DFT-r2SCAN predicts that S as a dilute alloying solute in Nb4AlC2 [Cmcm] has a heat of solution of S on C's site of -0.86 eV, a heat of solution of S on C's site at saturation of 1.20 eV and a change of volume by one atom of S on C's site of 9.4 Å³.

DFT-r2SCAN predicts that S as a dilute alloying solute in Nb5C2 [C2/c] has a heat of solution of S on C's site of -1.89 eV, a heat of solution of S on C's site at saturation of 0.59 eV and a change of volume by one atom of S on C's site of 9.5 Å³.